Simulation summary

hexagonal Fe3Sn in P63/mmc, (10-10) facet, 4.6 Å film; r2SCAN; work function: 4.55 eV
Ta3Mo, (100)-oriented film, about 9 Å thick ({110} on the underlying cubic axes), with W for the outermost Mo; HSE06; work function: 4.92 eV
Ru3Co in P63/mmc, (10-10) surface, 13.7 Å film; r2SCAN (remark: doubtful); work function: 4.83 eV
tetragonal La5YAg4 in P4/mmm, (101) facet, 11.0 Å film; PBEsol; work function: 3.42 eV
monoclinic Mg3La4Co2 in P2/m, (110) facet, 6.6 Å film; PBEsol; work function: 2.77 eV
tetragonal TaMn4Al3 in P4/mmm, (110) facet, 6.3 Å film; r2SCAN; work function: 4.59 eV
rhombohedral CsPtF6 in R-3m, (11-20) facet, 8.0 Å film; r2SCAN; work function: 8.23 eV
orthorhombic Mn6FeCo5 in Immm, (001) facet, 5.9 Å film; PBEsol; work function: 4.87 eV
triclinic Pt7Ni4 in P-1, (100) facet, 9.1 Å film; r2SCAN (remark: doubtful); work function: 5.15 eV
orthorhombic La2Cu2O5 in Pbam, (010) facet, 20.8 Å film; HSE06; work function: 3.98 eV
ScNbGe, (001)-oriented film, about 7 Å thick (on the ordered crystal's own axes), with As for the outermost Sc; BLYP (remark: doubtful); work function: 4.02 eV
trigonal YSc2S3 in P-3m1, (11-20) facet, 3.7 Å film; HSE06; work function: 2.80 eV
triclinic Ni2Cu13 in P-1, (100) facet, 8.1 Å film; r2SCAN; work function: 4.59 eV
hexagonal Ni3Al in P63/mmc, (10-10) facet, 8.7 Å film; PBEsol; work function: 4.63 eV
TaCo4Al3 in I4/mmm, (100) surface, 6.1 Å film; r2SCAN+rVV10; work function: 4.72 eV
L12 Au3Cu, (311) facet, 6.0 Å film; PBEsol; work function: 5.05 eV
Ru4RhAl5, (110)-oriented film, about 9 Å thick ({310} on the underlying cubic axes); optB88-vdW; work function: 4.51 eV
orthorhombic Sr3Bi2O in Cmcm, (110) facet, 11.3 Å film; r2SCAN+D3(BJ); work function: 2.13 eV
Mn3Sb, (111)-oriented film, about 9 Å thick, with Rh for the outermost Mn; HSE06 (remark: doubtful); work function: 4.63 eV
monoclinic Sc4SbBi3 in P2/c, (010) facet, 8.3 Å film; PBEsol; work function: 4.11 eV
monoclinic MgZr2 in C2/m, (10-11) facet, 8.2 Å film; LDA; work function: 4.01 eV
orthorhombic VMo in Pmmn, (010) facet, 13.0 Å film; r2SCAN+SOC; work function: 4.70 eV
orthorhombic LiO3 in Imm2, (100) facet, 6.8 Å film; PBEsol; work function: 4.98 eV
RuIrO4 in I41md, (100) surface, 9.5 Å film; r2SCAN; work function: 5.77 eV
rhombohedral BaIrNiZn in R3m, (11-20) facet, 6.4 Å film; HSE06 (remark: doubtful: the cells may differ in a second way, such as a distortion that only some of them made, so their differences needn't come from the stated change); work function: 3.16 eV
tetragonal VW3Cr4 in P4/mmm, (110) facet, 6.3 Å film; PBEsol; work function: 4.95 eV
Sc3CuAl2 in P4/mmm, (101) surface, 12.3 Å film; r2SCAN; work function: 3.52 eV
orthorhombic NbW4Mo in Amm2, (010) facet, 9.5 Å film; HSE06; work function: 4.26 eV
Ta2WCu, (110)-oriented film, about 9 Å thick, with Pt for the outermost Cu; r2SCAN; work function: 4.89 eV
trigonal Pd2Cu7 in P-31m, (11-20) facet, 9.0 Å film; HISS; work function: 4.54 eV
tetragonal NiCu2Si in I-4m2, (100) facet, 5.4 Å film; PBEsol; work function: 4.85 eV
monoclinic Ba6PtAs2 in C2/m, (010) facet, 9.2 Å film; PBEsol; work function: 2.27 eV